First-principles data

## hexagonal Mg6MnAs2 (space group No. 189)
LDA results
electronic DOS in a window of about ±0.2 eV centered on the Fermi energy: 0.659 states/eV per atom
spin polarization near E_F: -48.20 %
highest spin moment of any atom: 3.238 Bohr magnetons

## delta-NbN, fixed HfN cell
PBEsol results
remark: doubtful
electronic DOS in a window of about ±0.2 eV centered on the Fermi energy: 0.491 states/eV per atom

## tetragonal Ti2CuAl2 (space group No. 107), +2% equibiaxial strain in (001)
PBEsol results
electronic DOS in a window of about ±0.2 eV centered on the Fermi energy: 0.665 states/eV per atom
strain energy: 5.582 meV per atom
⟨σ_∥⟩ (tension positive): 3.214 GPa

## tetragonal CrNi6P (space group No. 123)
r2SCAN results
remark: doubtful
electronic DOS in a window of about ±0.2 eV centered on the Fermi energy: 0.954 states/eV per atom
spin polarization near E_F: 4.89 %

## cubic Mo (space group No. 229)
r²SCAN-L results
electronic DOS in a window of about ±0.2 eV centered on the Fermi energy: 0.620 states/eV per atom
mean magnitude of the group velocity on the Fermi surface: 7.832 10⁵ m/s

## orthorhombic TaW2Pb (space group No. 40)
N12 results
electronic DOS in a window of about ±0.2 eV centered on the Fermi energy: 0.495 states/eV per atom

## tetragonal Cr2FeGaN (space group No. 123), +2.4% equibiaxial strain in (001)
r2SCAN results
electronic DOS in a window of about ±0.2 eV centered on the Fermi energy: 0.688 states/eV per atom
spin polarization near E_F: 41.78 %
highest spin moment of any atom: 2.674 Bohr magnetons
orbital moment of the most magnetic element: 0.062 Bohr magnetons
strain energy: 4.545 meV per atom
⟨σ_∥⟩ (tension positive): 2.862 GPa

## tetragonal Ti4RuAu (space group No. 123), under uniaxial strain of +3.6% in the [001] direction
LDA results
electronic DOS in a window of about ±0.2 eV centered on the Fermi energy: 0.587 states/eV per atom
uniaxial stress (tension positive): 4.221 GPa

## orthorhombic VRh (space group No. 65), -2.25% [010] uniaxial strain, lateral dimensions fixed
PBEsol results
electronic DOS in a window of about ±0.2 eV centered on the Fermi energy: 0.820 states/eV per atom
mean magnitude of the group velocity on the Fermi surface: 2.802 10⁵ m/s
strain energy: 8.540 meV per atom
uniaxial stress (tension positive): -9.203 GPa

## tetragonal In2GaTe2S (space group No. 99)
rev-vdW-DF2 results
electronic DOS in a window of about ±0.2 eV centered on the Fermi energy: 0.372 states/eV per atom

## Co3AgAl4 (space group P4/mmm), at 6 GPa
r2SCAN results
electronic DOS in a window of about ±0.2 eV centered on the Fermi energy: 0.438 states/eV per atom

## orthorhombic Ta2FeIr3 (space group No. 65), fixed V2FeIr3 cell
r²SCAN+rVV10 results
electronic DOS in a window of about ±0.2 eV centered on the Fermi energy: 0.401 states/eV per atom

## orthorhombic Mo2RhAg5 (space group No. 38)
r2SCAN results
electronic DOS in a window of about ±0.2 eV centered on the Fermi energy: 0.923 states/eV per atom

## orthorhombic MoPtCo (space group No. 65)
OFR2 results
electronic DOS in a window of about ±0.2 eV centered on the Fermi energy: 1.125 states/eV per atom

## tetragonal CaAg6Ge2 (space group No. 123), +1% equibiaxial strain in (001)
LDA results
electronic DOS in a window of about ±0.2 eV centered on the Fermi energy: 0.286 states/eV per atom

## rhombohedral Pd3GeSe5 (space group No. 146)
r2SCAN results
electronic DOS in a window of about ±0.2 eV centered on the Fermi energy: 0.342 states/eV per atom